Simulation summary

compound	system	functional	remark	adsorption energy, negative when adsorption is favourable [eV]
Zr(NMe2)4 adsorbed on 4H-SiC(0001), with one OH on each top Si atom	coverage 1.02 per nm², intact	HSE06-D3//r2SCAN+rVV10	not checked against measurements; an idealized termination; at best metastable, as a reacted form is lower in r2SCAN+rVV10	-0.98